Computed values

reaction W(C₆H₆)₂(g) + 3 H₂(g) → W(s) + C₆H₆(g) + 3 C₂H₄(g) | CCSD(T) with measured sublimation enthalpies | heat of reaction at 298 K (ΔH) -1.53 eV